Computed values

The reaction Hf-O + CH3OH → Hf-OCH3 + H-O of one molecule with one Hf-O bond in amorphous HfO2 (at one 2.4 Å bond picked for a low transition state, with the attacked Hf bonded to 6 O, and the leaving O to 4 Hf at angles of 88°, 122° and 132° to the bond, with the molecule beside it, before it reacts) was studied in r²SCAN+rVV10 (remark: a learned potential made the glass; other bonds change too), where its r(Hf_attacked–O_leaving) equals 2.46 angstrom, its distance between the attacked Hf and the O of the molecule equals 2.28 angstrom, its d(O_molecule–H_transferred) equals 1.04 angstrom and its d(O_leaving–H_transferred) equals 2.45 angstrom.
The reaction Hf-O + HCl → Hf-Cl + H-O of one molecule with one Hf-O bond in HfSiO4 (amorphous) (at one 2.16 Å bond picked as typical, with the attacked Hf bonded to 7 O, and the leaving O to 1 Si and 2 Hf at angles of 91° and 137° to the bond, with the molecule beside it, before it reacts) was studied in r²SCAN+rVV10 (remark: a learned potential made the glass), where its r(Hf_attacked–O_leaving) equals 2.19 angstrom, its distance between the attacked Hf and the Cl of the molecule equals 4.21 angstrom, its d(Cl_molecule–H_transferred) equals 1.31 angstrom and its d(O_leaving–H_transferred) equals 2.77 angstrom.